Simulation summary

With r²SCAN+rVV10, we obtain for C4H12AgCsN2O8S4 (space group C2/c, #15) an electron effective mass along [010] of 0.78 m₀, a c-axis electron effective mass of 0.91 m₀ and an electron effective mass m* parallel to the reciprocal axis a* of 1.1 m₀.
With r²SCAN+rVV10, we obtain for CsCrP2Se2S5 (space group C2) an electron effective mass along [010] of 2.1 m₀, an electron effective mass along a of 6.7 m₀ and an effective mass of electrons along the ab-plane normal of 13 m₀.
With DFT (r2SCAN), we obtain for NaBiB2O5 (space group C2, #5) a conduction-band effective mass at 28° from [10−1] of 0.63 m₀, an effective mass of electrons in the [101] direction of 1.1 m₀ and an electron effective mass along [010] of 1.7 m₀.
With DFT (r2SCAN), we obtain for Na3NbS4 (space group Fdd2) an electron effective mass along a of 1.5 m₀, an electron effective mass along [010] of 1.6 m₀ and a c-axis electron effective mass of 1.9 m₀.